Computed values

| Crystal | Space group | System | Functional | Remark | Result |
|---|---|---|---|---|---|
| MoSi3C4 | P-43m | - | DFT-PBE | not the ground state | electron spin polarization in an energy window around EF 19.91 %; ΔH_mix relative to SiC (F-43m) and MoC (F-43m) 297.2 meV per atom |
| cubic Fe2CoRh | Fm-3m | - | DFT-PBEsol | - | electron spin polarization in an energy window around EF -59.93 %; G_VRH 78.61 GPa; E_Hill 210.8 GPa; maximum phonon frequency at Γ (simulation cell) 221.6 cm⁻¹; maximum atom-resolved spin moment 2.911 μB; isotropically averaged Drude plasma energy 5.501 eV |
| tetragonal MnGaGe | P4/nmm | - | DFT-PBE | doubtful | electron spin polarization in an energy window around EF -29.32 % |
| orthorhombic Mo2Fe(0 0 1) slab | Fmmm | 6.4-Å-thick slab | DFT-PBE | - | electron spin polarization in an energy window around EF -3.98 % |